Calculated properties

CdHgSb4S8 (space group C2/m) by r²SCAN+rVV10 -> cell volume per atom 24.6 A^3/atom
NaIrSe2 (space group R3m) by LDA -> cell volume per atom 20.2 A^3/atom
Ca3MgPNI2 (space group Pm) by r2SCAN -> cell volume per atom 25.1 A^3/atom
SrCuAgPbSSe3 (space group P1) by r2SCAN -> cell volume per atom 25.8 A^3/atom